We ran DFT (PBE) on B2 CsCl and found that its G (polycrystalline average) is 7.43 GPa, its Young's modulus (isotropic average) is 19.0 GPa, its polycrystalline Poisson's ratio ν is 0.280, its elastic stiffness coefficient c11 is 32.4 GPa, its elastic stiffness coefficient c12 is 5.5 GPa and its elastic stiffness coefficient c13 is 5.5 GPa. Measurements on CsCl (Pm-3m) find a shear modulus of 10 GPa (cubic, 293 K, polycrystal average from single-crystal data), a Young's modulus of 25 GPa (cubic, polycrystal, 293 K), a Poisson's ratio of 0.265 (CsCl type, 286 K, Hill average from single-crystal constants, ultrasonic pulse), a C11 of 36.44 GPa (single crystal, 298 K) and a C12 of 8.8 GPa (cubic, 298 K).
When β-K3AlF6 is calculated with RPBE, the average volume per atom is 17.4 A^3/atom.